crystal  case  theory  remark  segregation energy from a substitutional site in bulk MoSi2 (negative if bound) (most stable site) [eV]
As-for-Si substitution at the (103)[010] symmetric tilt grain boundary in MoSi2 with the C11b structure  1 solute atom per 0.99 nm²  RPBE  not checked against measurements  -0.10